Computed values

Within PET-MAD-S 1.6 (machine-learned potential), wurtzite InN (under an applied pressure of 3 GPa) is found to have a wavenumber of the lowest-lying optical phonon at the Brillouin zone centre (negative if imaginary) of 86.25 cm^-1.
Within PBE, LaYAl2O6 (lanthanum yttrium aluminum oxide) (space group No. 123) is found to have a wavenumber of the lowest-lying optical phonon at the Brillouin zone centre (negative if imaginary) of -171.6 cm^-1.
YPdCd intermetallic (space group No. 216) was studied in r2SCAN, where its wavenumber of the lowest-lying optical phonon at the Brillouin zone centre (negative if imaginary) equals 114.7 cm^-1.
Within PBE, nitratine (NaNO3) (-3% (0001) biaxial strain, out-of-plane dimension fixed) is found to have a wavenumber of the lowest-lying optical phonon at the Brillouin zone centre (negative if imaginary) of 59.16 cm^-1, a one-third of the trace of the high-frequency dielectric tensor of 2.268, a polarization-averaged long-wavelength refractive index of 1.506 and an optical birefringence (extraordinary minus ordinary) of -0.232. Measurements on unstrained NaNO3 (calcite type, R-3c) find a size of the birefringence of 0.25 (single crystal, optically negative). Measurements on unstrained NaNO3 (nitratine, R-3c) find a refractive index of 1.5 (at 589 nm, mean refractive index).